Computed values

SrPt2Ge2 (I4/mmm) | r2SCAN meta-GGA | share of sunlight that a flat surface absorbs: 40 % | plasmonic quality −ε1/ε2 at 633 nm: 0.19 | reflectance at 633 nm: 46 % | transmittance of daylight through a film 10 nm thick: 45 % | contrast of the reflectance between polarisations at 633 nm: 20 points | ratio of the second-greatest to the greatest of the three principal plasma energies: 1
MgBeN (R-3m) | r2SCAN+rVV10 | density: 2.71 g/cm³ | energy above competing phases: 122 meV/atom | cohesive energy: 4.43 eV/atom | states at Fermi level: 0.05 per eV per atom
Mg3W4Se8Br6 (P312) | r2SCAN+rVV10 | density: 6.27 g/cm³ | energy above competing phases: 16 meV/atom | cohesive energy: 4.38 eV/atom
CsPd5SbS2 (P4/mmm) | GGA-PBEsol | density: 8.09 g/cm³ | states at Fermi level: 0.37 per eV per atom
Ti5CuSb3 (P63/mcm) | r2SCAN meta-GGA | energy of formation: -0.55 eV/atom
ZnIn2SnTe4 (P3m1) | r2SCAN meta-GGA | electronic permittivity: 12.23
CsCd4P3 (P4/mmm) | GLLB-SC | calculated excess of the least direct gap over the band gap in GLLB-SC: 0.00 eV
LiNb2O4H (R-3m) | rev-vdW-DF2 | energy of formation: -2.29 eV/atom
defect chalcopyrite CdGa2S4 (I-4) | HSE06 hybrid DFT | calculated band gap: 3.37 eV; vs observed: band gap 3.44 eV (298 K, direct; nature of gap disputed, absorption)
Mg2Au2Sn (P-3m1) | r2SCAN meta-GGA | redness a* less yellowness b*: -3
SrPd2Cu3 (P6/mmm) | GGA-PBEsol | phonon-limited resistivity at 300 K along the best direction: 7.14 μΩ cm | ratio of the highest to the lowest resistivity by direction: 1.03 | phonon-limited resistivity at 77 K by Ziman's formula: 1.29 μΩ cm | rise of the phonon-limited resistivity with temperature at 300 K: 0.35 % per K | Drude lifetime of the electrons at 300 K: 26.9 fs | plasma energy in PBEsol: 5.01 eV
Ti3Ag7Ga2 (P4/mmm) | r2SCAN+rVV10 | volume: 16.3 Å³/atom
CaI2 (P-3m1) | rev-vdW-DF2 | volume: 39.9 Å³/atom
Ba2Pd4Sb2S (P-3m1) | GGA-PBEsol | volume: 23.7 Å³/atom
Th3CdC (Pm-3m) | r2SCAN meta-GGA | energy of formation: -0.25 eV/atom
PtPoTe (P-3m1) | r2SCAN+rVV10 | density: 11.22 g/cm³ | energy above competing phases: 5 meV/atom | cohesive energy: 4.04 eV/atom | states at Fermi level: 0.43 per eV per atom